First-principles data

When orthorhombic Ni4Zn3Ga (#51) is calculated with DFT (r2SCAN), the E_f is -0.29 eV per atom. We ran DFT (r2SCAN) on BaAg4Ge2 (Cmmm) and found that its unscreened Drude plasma energy is 5.16 eV, its smallest eigenvalue of the unscreened plasma frequency tensor is 4.57 eV, its lowest plasmon energy ħω_pl is 10.64 eV, its −ε_1/ε_2 at 633 nm is 0.25, its solar absorptance of an opaque sample is 40 % and its luminous transmittance T_lum for a 10 nm thin film is 37 %. When the 121Sb nuclear gamma resonance (NGR) spectrum of tetragonal SrPdCuSbAs (#129) is calculated with DFT (r2SCAN), the δ_IS (Sb, rel. to InSb) is 1.34 mm/s and the antimony nuclear quadrupole coupling e²Qq is -0.41 mm/s. When orthorhombic TaNb14Pt (#65) is calculated with DFT (r2SCAN), the mean Bader atomic volume of tantalum is 18.3 Å^3, the mean Bader atomic volume of niobium is 17.3 Å^3 and the mean Bader atomic volume of platinum is 23.2 Å^3. When orthorhombic C5H10ClNO (#19) is calculated with hybrid DFT (HSE06), the calculated E_g^dir is 5.95 eV and the calculated band gap in the presence of spin-orbit coupling is 5.88 eV. We ran DFT (r2SCAN) on Sr2ErRuO6 double perovskite and found that its abs(C_Q) for Ru is 4.90 MHz and its highest-frequency Ru NQR line is 1.30 MHz. When KNiUS4 (P21/m) is calculated with DFT (r2SCAN), the number of electrons in occupied 3p states per K atom is 6.0, the centroid of the occupied K 3p PDOS (E_F = 0) is -13.74 eV, the number of electrons in occupied 3d states per Ni atom is 8.5, the centroid of the occupied Ni 3d PDOS (E_F = 0) is -2.65 eV, the number of electrons in occupied 6d states per U atom is 2.5 and the number of electrons in occupied 5f states per U atom is 2.8. We ran r2SCAN+rVV10 on trigonal BiInSnBr6 (#163) and found that its number of electrons in occupied 5s states per Sn atom is 2.0, its occupied Sn 5s band centre relative to the VBM is -5.66 eV, its number of electrons in occupied 5p states per Sn atom is 1.4, its number of electrons in occupied 4p states per Br atom is 5.4 and its occupied Br 4p band centre relative to the VBM is -3.05 eV. When C16H17ClN2O4 (P-1) is calculated with r2SCAN+rVV10, the E_f is -0.24 eV per atom. We ran GW (G0W0@HSE06) on monoclinic Ba3RuO6 (#12) and found that its calculated E_g^dir is 1.64 eV, its Z factor at the valence band edge is 0.73 and its quasiparticle weight at the conduction band minimum is 0.75. When rhombohedral La6CoRh (#148) is calculated with DFT (r2SCAN), the E_f is -0.19 eV per atom. We ran DFT (r2SCAN) on tetragonal Zr6GaTe (#139) and found that its calculated band gap in the presence of spin-orbit coupling is 0.00 eV. When Y7Cu3 (P63mc) is calculated with DFT (r2SCAN), the G is 18.8 GPa, the modulus of elasticity is 50.3 GPa, the transverse contraction ratio is 0.34, the density ρ is 5.08 g/cm³, the inverse volume compressibility is 52.9 GPa and the universal anisotropy index A^U is 0.45. When cubic GeV4Se4S4 (#216) is calculated with r2SCAN + SOC, the orbital moment μ_L of V for spins parallel to the c axis is -0.018 μ_B and the V orbital magnetic moment (spin quantization axis along a) is -0.021 μ_B. We ran DFT (r2SCAN) on tetragonal TaPd5Al (#123) and found that its Bader partial charge averaged over Ta sites is 1.61 e, its Bader partial charge averaged over Pd sites is -0.72 e and its Bader partial charge averaged over Al sites is 1.97 e. We ran r2SCAN+U on tetragonal CuMg14MnO16 (#123) and found that its m(Cu) is 0.50 μ_B and its m(Mn) is 3.98 μ_B. When trigonal MgTiPd2Ga2 (#164) is calculated with DFT (r2SCAN), the L* (CIELAB colour) is 77, the CIELAB red-green coordinate a* is 3, the b* is 5 and the C* is 6. When tetragonal LaRhPO (#129) is calculated with DFT (r2SCAN), the L* (CIELAB colour) is 67, the CIELAB red-green coordinate a* is -6, the b* is 4 and the C* is 7. When BaMgInSn2 (I-4m2) is calculated with DFT (r2SCAN), the Sn-site V_zz is -18.1 ×10²¹ V/m² and the η of the EFG at Sn is 0.53. When hexagonal Ag2NbVS4 (#187) is calculated with DFT (r2SCAN), the E_f is -0.88 eV per atom. We ran DFT (r2SCAN) on hexagonal CsHg(NO3)Cl2 (#194) and found that its n-type DOS effective mass is 1.2 m_e, its conduction-band effective DOS at room temperature is 3.1e+19 per cm³, its energy separation to the next conduction band is 0.18 eV, its valence-band density-of-states effective mass is 27 m_e, its effective DOS N_v (T = 300 K) is 3.6e+21 per cm³ and its energy separation between the two highest valence bands is 0.00 eV. We ran DFT (r2SCAN) on orthorhombic LuCoC2 (#38) and found that its σ_abs/V for a small spherical nanoparticle in water at λ = 400–700 nm is 11 μm²/μm³ and its σ_abs/V for a small spherical nanoparticle in water at λ = 700–1350 nm is 9.0 μm²/μm³. When cubic MgRh2Zn (#225) is calculated with DFT (r2SCAN), the G is 73.1 GPa, the modulus of elasticity is 190 GPa, the transverse contraction ratio is 0.30, the density ρ is 8.80 g/cm³, the inverse volume compressibility is 160 GPa and the universal anisotropy index A^U is 0.52. When Sc2Cu3Au (P4mm) is calculated with DFT (r2SCAN), the E_f is -0.41 eV per atom. We ran DFT (r2SCAN) on orthorhombic SrMg2Ti2O7 (#44) and found that its density ρ is 4.29 g/cm³. We ran r2SCAN+U on triclinic CrSn2V3(PO4)6 (#1) and found that its μ_0M is 0.18 T. When Nb4SiC2 (Cmcm) is calculated with DFT (r2SCAN), the plasma frequency ω_p is 2.88 eV, the rms Fermi velocity ⟨v_F²⟩^(1/2) is 3.48 ×10⁵ m/s, the interconnect figure of merit ρλ is 22.3 ×10⁻¹⁶ Ω m², the smallest intraband plasma frequency is 2.69 eV, the plasma frequency along the direction where it is highest is 3.08 eV and the ρ × λ (best axis) is 20.0 ×10⁻¹⁶ Ω m². We ran DFT (r2SCAN) on orthorhombic K2TiSi3O9·H2O (#19) and found that its H–O nearest-neighbor distance is 0.98 Å, its Si–O nearest-neighbor distance is 1.60 Å, its Ti–O nearest-neighbor distance is 1.92 Å and its K–O nearest-neighbor distance is 2.64 Å. We ran r2SCAN+U on MnCrTeO6 (C2/c) and found that its elastic stiffness constant C11 is 317 GPa, its elastic stiffness constant C12 is 128 GPa, its elastic stiffness constant C13 is 76.6 GPa, its elastic stiffness constant C22 is 315 GPa, its elastic stiffness constant C23 is 90.2 GPa and its elastic stiffness constant C33 is 186 GPa. When tetragonal La2Pt4AuGa3 (#115) is calculated with DFT (r2SCAN), the DOS(E_F) (with SOC) is 0.36 per eV per atom. We ran r2SCAN+U+rVV10 on MgV6O5F19 (P1) and found that its formation energy relative to the convex hull is 60 meV atom⁻¹ and its density ρ is 3.34 g/cm³. We ran r2SCAN+rVV10 on monoclinic Sr3Y4S8 (#12) and found that its Bader partial charge averaged over Sr sites is 1.45 e, its Bader partial charge averaged over Y sites is 1.91 e and its Bader partial charge averaged over S sites is -1.50 e.